According to r2SCAN+rVV10, the non-polar Pbcn phase of HfO2 with 6.25% of the cations replaced by Ce (+2% biaxial strain relative to the polar phase's (001) plane, lowest-energy orientation for this phase, one Hf30Ce2O64 SQS cell) (remark: not checked against measurements) has a shortest axis of the pseudocubic unit cell of 5.147 angstrom, an intermediate pseudo-cubic cell parameter of 5.357 angstrom and a maximum pseudocubic lattice parameter of 5.526 angstrom.
At the r2SCAN+rVV10 level, the H adatom on GaN(0001) with 0.75 ML NH2 and 0.25 ML NH3 (per top-layer Ga atom) (surface concentration 0.95E14 cm-2) (remark: not checked against measurements; a self-trapped state could be lower; the gap nearly closes, so it's sensitive to the cell and method; the slab has an unscreened polarization field) shows an adsorbate binding energy E_b (more negative = stronger binding) of -1.12 eV and an E_ads (vs. ½ H2) of 1.21 eV.
According to RPBE at r2SCAN's lattice, the B_Si-Na_i complex in diamond cubic silicon (space group Fd-3m) (charge 0, C3v symmetry, local vibrational mode: the highest of 2) has a harmonic wavenumber for a supercell of 64 lattice sites with single-k-point sampling of 688 cm^-1.
According to hybrid DFT (HSE06), the Al_Si-F_O complex in α-quartz silica (charge +1, spin 1/2, about C1 symmetry, nucleus: Al with 3 O at 1.65 to 1.72 Å and 1 F at 1.81 Å, part of the defect, 1.72 Å from the atom with the most spin) (remark: HSE06, which gave the structure, may spread the hole too far) has an aluminum-27 nuclear quadrupole coupling eQV_zz/h of -18.9 MHz, a nuclear quadrupole coupling asymmetry η of 0.82, a Voronoi spin population of the atom of -0.015 electrons, a N_s↑ − N_s↓ in the atom's PAW sphere of -0.004 electrons, a N_p↑ − N_p↓ in the atom's PAW sphere of -0.009 electrons and a d-projected spin magnetization within the atom's PAW sphere of -0.002 electrons.
According to optB88-vdW//rev-vdW-DF2, the (11-20) surface of VSi2 (vanadium disilicide) (space group P6_222) (outer planes as cut: V2Si2/Si2/VSi2/V2Si4 at depths of 0.0/0.1/1.2/2.3 Å) (remark: not checked against measurements) has a work function Φ of 4.5 eV. As measured, VSi2 (P6222) has a work function of 3.2 eV (298 K).
At the rev-vdW-DF2//r2SCAN+rVV10 level, the etch reaction ZnCl2(s) + 2 CO(g) → ZnCl2(CO)2(g) of ZnCl2 in its bulk form (space group Pna21) (remark: only r2SCAN+rVV10 has a lab check's verdict) shows an energy change of the overall reaction per etched atom of 0.98 eV.
At the ωB97X-D3(BJ) level, the transition state of the gas-phase ligand exchange MoCl4 + Si2H6 → MoHCl3 + SiH3SiH2Cl (triplet path) shows a r_Mo–Cl (breaking bond) of 2.46 angstrom, a breaking-bond Mo-Cl MBO of 0.66, a r_Si–H (breaking bond) of 1.71 angstrom, a breaking-bond Si-H MBO of 0.36, a d(Mo–H) of the forming bond of 1.72 angstrom and a MBO(Mo···H) for the bond being formed of 0.57.
At the DFT (PBEsol) level, polar orthorhombic (Pca21) ZrO2 with Ce on 6.25% of the cation sites ((001) film at -1% biaxial strain, one quasi-random Zr30Ce2O64 cell, single domain, axis 1 the long one and 3 along the polarization as counted from fluorite) (remark: not checked against measurements) shows an elastic stiffness constant C44 of 81 GPa, an elastic stiffness constant C55 of 84 GPa and an elastic stiffness constant C66 of 123 GPa.
At the PBE0-D3(BJ)/SMD//B3LYP-D4 level, the transformation of Sn(OH)3(OSnF(OH)2) into SnF2(OH)2 and Sn(OH)4 by reaction with HF under aqueous conditions (solutes in molecular (undissociated) form, 1 M in pure water, implicit solvation only) (remark: checked against only a few measurements; the continuum hydrates HF too weakly) shows a Gibbs free energy of reaction at 25 °C of -24.3 kJ/mol.
At the PBEsol at r2SCAN's lattice level, As on Ga's site next to Be on Ga's site in zinc-blende GaAs (space group F-43m) (charge -1, Cs symmetry, local vibrational mode: the highest of 3) shows a harmonic wavenumber for a supercell of 64 lattice sites with single-k-point sampling of 475 cm^-1.
At the ωB97M-V//r2SCAN+rVV10 level, the reaction OH* + Hacac → acac* + H2O (Hacac = acetylacetone (enol)) on amorphous WO3 with 4.1 OH/nm² (model of the native oxide on W) (1.46 nm² supercell) (remark: not checked against measurements; one patch of a glass that a learned potential made; other bonds change too) shows a reaction energy with the products still adsorbed, referenced to the separated reactants of -0.06 eV, a reaction energy between isolated reactants and isolated products of 0.48 eV and a desorption energy of the gaseous by-product of 0.54 eV.
At the PBEsol (partly with r2SCAN force constants) + T-matrix and Boltzmann transport level, In_Mg in rock-salt magnesium oxide (q = +1, defect density 1×10²⁰ cm⁻³, without phonon-carrier scattering) (remark: the same calculation in r2SCAN missed its lab check on dopants that give free carriers; the defect's scattering is probably a little low) shows an average rate of phonon scattering by defects at 2 THz of 1.6 ns⁻¹, an average rate of phonon scattering by defects at 3 THz of 13 ns⁻¹, an average rate of phonon scattering by defects at 4 THz of 110 ns⁻¹, an average rate of phonon scattering by defects at 6 THz of 120 ns⁻¹, an average rate of phonon scattering by defects at 8 THz of 52 ns⁻¹ and an average rate of phonon scattering by defects at 12 THz of 150 ns⁻¹.
At the DFT (r2SCAN) level, an In atom (bonded to 6 O; 2.45 Å from the defect) at interstitial H (charge -1; as a hydroxyl; nearest metals In at 2.5 Å, In at 2.5 Å, In at 2.7 Å, Zn at 2.8 Å and Zn at 2.8 Å) in a-InGaZnO4 (cooling rate 3 K/ps) (remark: not checked against measurements; a learned potential made the glass; it may ionize in a larger cell; metals trap two of the electrons, and in HSE06 such forms are almost never as stable as charge +1; includes a lasting rearrangement of the glass; without the cell's charged background, about 0.2 eV higher per unit of positive charge; with the core hole its sign may differ) shows an In 1s BE shift (initial state only) vs. mean In BE of the defect-free film of -0.11 eV and an In 1s BE shift (initial state only, same atom, defective minus pristine) of -0.27 eV.
According to ωB97M-V/SMD//B3LYP-D4, the intermediate in the aqueous cleavage of the Si-Si bond of Si(SiH3)(SnH3)(OH)-SiH3 (a cluster model of SiGeSn) by HF2⁻ (3 further explicit waters, etchant at 1 mol/L, associative path; at this point: adduct) has a WBI of the Si–Si bond to the leaving group of 0.95, a q_IAO(central Si) of 0.95 e, a net atomic charge of the leaving Si from IAO population analysis of 0.33 e and a WBI of the newly formed Si–F bond of 0.48.
According to r2SCAN + one-dimensional multiphonon theory with HSE06 coupling, Cd_Si in zinc-blende GeSi (chemically ordered alloy, total spin moment of 2 μ_B in the 0 charge state and 1 μ_B in the -1 charge state) (remark: the spin is unsure; less sure for a partly filled level; the carrier changes its orbital on the way; from an extrapolated curve; other routes probably dominate; such values missed their lab check badly, and real capture can be far faster) has a direct non-radiative multiphonon capture cross-section for holes at 300 K, defect initially in charge state -1 of 6.2e-16 cm².
According to rev-vdW-DF2, PO on Al-terminated gamma-TiAl(110) has a net Bader charge of the adsorbate of -2.06 e, an adsorption-induced work function change at a coverage of one adsorbate per 1.37 nm² of 0.02 eV and a highest unscaled harmonic adsorbate frequency ω_max of 497 cm^-1.